DFT results

According to DFT-HSE06, a vanadium substitutional on molybdenum (site 2 of 4) in TiMo7 in #123 (1 in every 28 substituted) has an average DOS within approximately ±0.4 eV of the Fermi level of 0.432 states/eV per atom.
According to BEEF-vdW, RhNi4CuAl6 in #38 has an average DOS within approximately ±0.4 eV of the Fermi level of 0.385 states/eV per atom.
According to PBEsol+SOC, La3IrO7 in Cmcm (remark: doubtful) has an average DOS within approximately ±0.4 eV of the Fermi level of 0.415 states/eV per atom, a maximum spin magnetic moment on a single atom of 0.543 μB and a maximum magnitude of the site-projected orbital moment of 0.177 μB.
At the DFT-HSE06 level, a gold substitutional on palladium in BaPdAgSn2 in #67 (1 in every 6 substituted) shows an average DOS within approximately ±0.4 eV of the Fermi level of 0.416 states/eV per atom.
At the HSEsol level, Mn substituting for Mg in MgRu2Ge2 in I4/mmm (1 in 5) shows an average DOS within approximately ±0.4 eV of the Fermi level of 0.198 states/eV per atom, a spin polarisation in the vicinity of the Fermi level of -5.73 %, a total spin moment ms of the cell of 4.903 μB and a maximum spin magnetic moment on a single atom of 4.747 μB.
According to HISS, the neutral titanium vacancy in TiIrGe in #62 (24-atom host supercell) has an average DOS within approximately ±0.4 eV of the Fermi level of 0.302 states/eV per atom.
According to r²SCAN+SOC, a phosphorus substitutional on nitrogen in Hf3AuN in #166 (1 in every 7 substituted) has an average DOS within approximately ±0.4 eV of the Fermi level of 0.534 states/eV per atom.
At the DFT-HSE06 level, an antimony substitutional on germanium (4-fold site) in Ba2AuIn4Ge3 in #21 (1 in every 9 substituted) shows an average DOS within approximately ±0.4 eV of the Fermi level of 0.325 states/eV per atom.
According to DFT-PBEsol, CsCl-type ScPd has an average DOS within approximately ±0.4 eV of the Fermi level of 0.720 states/eV per atom.
According to DFT-r2SCAN, a neutral As-on-Pd antisite in Sr3Pd2As3 in P21/m (32-atom cell) has an average DOS within approximately ±0.4 eV of the Fermi level of 0.293 states/eV per atom.
At the DFT-HSE06 level, a magnesium substitutional on zinc in Y4CuZn2Ga in #166 (1 in every 8 substituted) shows an average DOS within approximately ±0.4 eV of the Fermi level of 0.630 states/eV per atom.
At the DFT (LDA) level, Ir substituting for Co (site 2 of 2) in Co3Pd5 in P4/mmm (16.7% Ir) shows an average DOS within approximately ±0.4 eV of the Fermi level of 1.255 states/eV per atom, a spin polarisation in the vicinity of the Fermi level of -49.11 %, a total spin moment ms of the cell of 13.09 μB and a maximum spin magnetic moment on a single atom of 1.956 μB.
According to DFT-r2SCAN, an iridium substitutional on copper in θ-Al2Cu (doped with 6.25% iridium) has an average DOS within approximately ±0.4 eV of the Fermi level of 0.349 states/eV per atom.
According to r²SCAN+SOC, a neutral lithium-on-molybdenum antisite defect in O3-LiMoO2 (28-atom host supercell) has an average DOS within approximately ±0.4 eV of the Fermi level of 0.198 states/eV per atom.
At the DFT-r2SCAN level, a neutral tantalum-on-hafnium antisite defect (site 2 of 2) in Hf3Ta4C7 in #12 (42-atom host supercell) shows an average DOS within approximately ±0.4 eV of the Fermi level of 0.242 states/eV per atom.
At the DFT-HSE06 level, a selenium substitutional on oxygen in ScGeO in #129 (1 in every 8 substituted) shows an average DOS within approximately ±0.4 eV of the Fermi level of 0.181 states/eV per atom.